ordered Sc0.5In0.5N(11-20) (P3m1), 7.1 Å thick film | TPSS | electron affinity 3.09 eV
MoSeTe (P-3m1), two-dimensional (2D) nanosheet, 2-layer-thick film | PBE+D3(BJ) | electron affinity 4.36 eV
Hf2ZrS2Se4 (Cm), sheet, 2 layers | PBE0@PBE | electron affinity 4.50 eV
t-zirconium oxide(101), 8.8 Å thick film | DFT-PBEsol | electron affinity 3.17 eV [experiment: ZrO2 (phase not stated): electron affinity = 2.07 eV]
hafnium orthosilicate(100) (P-42_1m), 4.5 Å thick film | DFT (r2SCAN) | electron affinity 2.89 eV
trigonal tellurium(0001) (P3_121), 11.9 Å thick film | DFT (LDA) | electron affinity 5.19 eV [experiment: Te (P3121): electron affinity = 4.6 eV]
chalcopyrite TlCuSe2(110), 4.1 Å thick film | PBE+D3(BJ) | electron affinity 4.56 eV
3R-MoSe2 (R3m), sheet, 1 layer | vdW-DF-C09 | electron affinity 4.03 eV
SnGeS4 (I41/a), sheet, 3 layers | PBE+D3(BJ) | electron affinity 4.74 eV
layered hexagonal aluminum nitride(11-20), 6.6 Å thick film | DFT (LDA) | electron affinity 3.03 eV [experiment: AlN (wurtzite, P63mc): electron affinity = 1.9 eV (298 K)]
marcasite-type iron diselenide(010) (Pnnm), 8.7 Å thick film | DFT (r2SCAN) (remark: doubtful) | electron affinity 4.99 eV
HfO2, (100) film, about 12 Å thick, with Se for the outermost O | DFT (r2SCAN) | electron affinity 4.93 eV
Ga2AlLi3S6 (C2), two-dimensional (2D) nanosheet, thickness 1 layer | DFT (LDA) | electron affinity 4.38 eV
Mg2SnZnO4 (I4mm), (110) surface, 4.3 Å film | DFT-PBEsol | electron affinity 2.77 eV
indium(III) nitride, (110)-cut slab, thickness ≈ 11 Å, Al substituted for the outermost In | DFT-PBE | electron affinity 4.90 eV
Ge5Si(100) (Imm2), slab thickness 8.1 Å, H-passivated | DFT (r2SCAN) | electron affinity 3.36 eV
ordered Zr0.5Ti0.5O2(100) (C2/m), 12.2 Å thick film | DFT-PBEsol | electron affinity 3.82 eV
ordered Hf0.5Ti0.5O2(010) (P2_12_12), 7.6 Å thick film | revPBE | electron affinity 3.52 eV
Hf3S5Se, two-dimensional (2D) nanosheet | DFT (r2SCAN) | electron affinity 5.07 eV
germanium oxide(110) (C222_1), 13.2 Å thick film | HSE06@PBE | electron affinity 5.91 eV
CoSbO4(110) (Imma), 6.3 Å thick film | DFT-PBEsol | electron affinity 5.22 eV
galena (lead sulphide) (Fm-3m), (001) face, 12.0 Å thick film | DFT (r2SCAN) | electron affinity 2.90 eV [experiment: PbS (Fm-3m): electron affinity = 4.6 eV (300 K)]
brookite titania(010) (Pbca), 13.8 Å thick film | hybrid DFT (HSE06) | electron affinity 4.97 eV [experiment: TiO2 (phase not stated): electron affinity = 4.1 eV]
In2SeS (R3m), sheet, 4 layers | hybrid DFT (HSE06) (remark: doubtful) | electron affinity 4.27 eV